formula & functional & remark & thermodynamic energy threshold E_thr at 0 K [eV] \\
\hline
gas-phase dissociative electron attachment e⁻ + SiMe2(OMe) → SiMe(OMe)⁻ + CH3 & PBE0-D3(BJ)//ωB97X-D3(BJ) & not checked against measurements & 2.11 \\